formula & case & method & remark & result \\
\hline
amorphous form of InGaZnO$_{4}$ & O atom (neighbours Ga at 1.81 Å (which has 3 O), Zn at 1.99 Å (4 O), In at 2.16 Å (6 O); 1.86 Å from the defect) at an O vacancy (charge +1; the missing O was bonded to 2 Ga and 1 Zn; nearest metals Ga at 1.7 Å, Ga at 1.8 Å, Zn at 2.0 Å, In at 3.7 Å and Zn at 3.8 Å) & r²SCAN & not checked against measurements; a learned potential made the glass; this form is never the stable one in HSE06 & ¹⁷O a$_{iso}$ -105 MHz; principal ¹⁷O HFCC (smallest in magnitude) -88.0 MHz; ¹⁷O hyperfine principal value (intermediate in magnitude) -89.0 MHz; ¹⁷O hyperfine principal value (largest in magnitude) -138 MHz \\
SiOCH model surface of methylated a-SiO$_{2}$ (2.8 Si-CH$_{3}$/nm², 1.4 OH/nm²) & reaction PhPO3H2 → C6H6O3P* + H* (by O-H scission, opening one of the surface's Si-O bonds; PhPO3H2 = phenylphosphonic acid), 10 Pa gas pressure, 1.45 nm² cell & transition-state theory on optB88-vdW//r2SCAN+rVV10 & r2SCAN+rVV10 missed its lab check on sticking probabilities; a lower path may exist; one patch of a glass that a learned potential made; the product can fall back, so it assumes a further step that takes 1 s; the slab may have a lower form; with estimated vibrations & lg(r$_{net}$ / s⁻¹) per site, competing pathways excluded, T = 150 °C -10.1; lg(r$_{net}$ / s⁻¹) per site, competing pathways excluded, T = 250 °C -8.6; lg(r$_{net}$ / s⁻¹) per site, competing pathways excluded, T = 350 °C -9.5; lg(r$_{net}$ / s⁻¹) per site, competing pathways excluded, T = 450 °C -10.3 \\
bare m-HfO$_{2}$(001) surface & surface Hf atom (bonded to 4 O, and to 2 F of the adsorbate; 0.8 Å below the adsorbate-free surface's top heavy atom) beside reacted WF6 (split into F5OW (with O from the slab, on Hf) and F (on Hf)), areal coverage of 0.95 per square nanometer & PBEsol ΔSCF on r2SCAN+rVV10 geometries & its lab check passed, but had no case like this; the surface is metastable, as it has a lower form; its calibration, in a metal, may not carry over; other products may be lower; less sure for a transition metal in a compound & Hf 4f7/2 core-electron binding energy (CEBE) from the adsorbate-free substrate's vacuum level on a scale anchored to one measured line 22.02 eV \\